First-principles data

IrPd2 [I4/mmm] (at 8 GPa) was studied in GGA-PBEsol, where its density of states within about 0.2 eV of the Fermi level equals 1.698 states/eV per atom and its mean Fermi velocity equals 3.365 10⁵ m/s.
Within TASK, Mg5 Ti1 Zr4 [P4/mmm] ((001) biaxial strain, ε = +1%) is found to have a density of states within about 0.2 eV of the Fermi level of 0.533 states/eV per atom.
Within GGA-PBEsol, Ag2AuSb4 [C2/m] (+0.5% biaxial strain in the (001) plane) is found to have a density of states within about 0.2 eV of the Fermi level of 0.471 states/eV per atom, an energy relative to the unstrained cell of 0.215 meV/atom and a mean in-plane stress, positive in tension of 0.412 GPa.
Co1 Fe2 Ni3 [P2/m] was studied in optPBE-vdW, where its density of states within about 0.2 eV of the Fermi level equals 0.788 states/eV per atom, its spin polarisation near the Fermi level equals -59.90 % and its largest spin moment on one atom equals 2.650 μB.
Mo1 W7 [P4/mmm] was studied in r²SCAN, where its density of states within about 0.2 eV of the Fermi level equals 0.440 states/eV per atom.
Within GGA-PBEsol, Cu1 Fe1 Nb3 [Fmmm] ((001) biaxial strain, ε = -0.75%) is found to have a density of states within about 0.2 eV of the Fermi level of 1.162 states/eV per atom, an energy relative to the unstrained cell of 0.801 meV/atom and a mean in-plane stress, positive in tension of -1.033 GPa.
Within GGA-PBEsol, Ge2 Ti3 Zr1 [Fmm2] is found to have a density of states within about 0.2 eV of the Fermi level of 0.601 states/eV per atom.
Fe1 Pd1 S2 [P-6m2] (under uniaxial strain of -3% in the [0001] direction, other dimensions fixed) was studied in OFR2, where its density of states within about 0.2 eV of the Fermi level equals 0.780 states/eV per atom, its mean Fermi velocity equals 2.724 10⁵ m/s, its spin polarisation near the Fermi level equals -19.65 % and its largest spin moment on one atom equals 0.744 μB.
Co5 Ni1 [Cmmm] was studied in GGA-PBEsol, where its density of states within about 0.2 eV of the Fermi level equals 1.117 states/eV per atom, its spin polarisation near the Fermi level equals -73.21 % and its largest spin moment on one atom equals 1.631 μB.
Al1 Ru5 Ti4 [P4/mmm] (under uniaxial strain of +2.4% in the [100] direction, other dimensions fixed) was studied in OFR2, where its density of states within about 0.2 eV of the Fermi level equals 0.247 states/eV per atom.
Cu4 N1 [Pm-3m] (in the unit cell of Co$_{4}$N) was studied in revTPSS, where its density of states within about 0.2 eV of the Fermi level equals 0.297 states/eV per atom.
Within r²SCAN, Ag1 Ni1 Rh1 Ru1 [Cmm2] (in the unit cell of RuRhNiCu) is found to have a density of states within about 0.2 eV of the Fermi level of 1.091 states/eV per atom and a mean Fermi velocity of 3.342 10⁵ m/s.
Within r2SCAN+rVV10, C5 Ge4 Si1 [R3m] (pressure: 4 GPa) is found to have a density of states within about 0.2 eV of the Fermi level of 0.152 states/eV per atom.
Within r2SCAN+SOC, Co2 W1 [C2/m] (pressure: 3 GPa) is found to have a density of states within about 0.2 eV of the Fermi level of 1.000 states/eV per atom.
Within rev-vdW-DF2, Ga1 Hg1 S1 Se1 [P6$_{3}$mc] is found to have a density of states within about 0.2 eV of the Fermi level of 0.388 states/eV per atom.
Ni3 Sc1 Zr2 [Immm] was studied in r²SCAN (remark: doubtful: the average over energy may be far from the value at the Fermi level itself, and can even change the other way), where its density of states within about 0.2 eV of the Fermi level equals 0.637 states/eV per atom.
Ge2 Ni2 U1 [I4/mmm] was studied in HSE (remark: not the ground state), where its density of states within about 0.2 eV of the Fermi level equals 0.343 states/eV per atom, its spin polarisation near the Fermi level equals -2.36 % and its largest spin moment on one atom equals 2.081 μB.
Cu7 Rh1 [P-6m2] (pressure: 5 GPa) was studied in r²SCAN, where its density of states within about 0.2 eV of the Fermi level equals 0.364 states/eV per atom.
Cr1 F6 Pb1 [R-3m] was studied in r2SCAN+rVV10, where its density of states within about 0.2 eV of the Fermi level equals 0.649 states/eV per atom, its spin polarisation near the Fermi level equals 100 % and its largest spin moment on one atom equals 2.038 μB.
LaFe2Sn [P63/mmc] (on the lattice of LaFe2Ge) was studied in r²SCAN, where its density of states within about 0.2 eV of the Fermi level equals 0.742 states/eV per atom, its spin polarisation near the Fermi level equals -44.26 % and its largest spin moment on one atom equals 2.532 μB.
Within rSCAN, Al1 Cu1 V1 [P4/nmm] ((100) biaxial strain, ε = -1.5%) is found to have a density of states within about 0.2 eV of the Fermi level of 0.511 states/eV per atom.
Nb1 W5 [P4/mmm] was studied in rMS-RPBEl, where its density of states within about 0.2 eV of the Fermi level equals 0.413 states/eV per atom.
Bi3Se4 [R-3m] (at 1 GPa) was studied in rev-vdW-DF2, where its density of states within about 0.2 eV of the Fermi level equals 0.421 states/eV per atom.
Within DFT-LDA, Hf1 Mg2 Sc2 [I4/mmm] is found to have a density of states within about 0.2 eV of the Fermi level of 0.897 states/eV per atom.